Simulation summary

Crystal; System; Functional; Sc 3d character of the excess-electron orbital in the relaxed anion [%]; Sc 4s character of the excess-electron orbital in the relaxed anion [%]; Fraction of the excess-electron orbital not spanned by the occupied free-atom shells at the anion equilibrium geometry [%]; Root-mean-square (RMS) radius of the orbital occupied by the extra electron in the geometry-optimized anion [angstrom]
gaseous ScCl3(PMe3); name: trichloro(trimethylphosphine)scandium; ωB97M-V//ωB97X-D3(BJ); 60; 11; 20; 1.7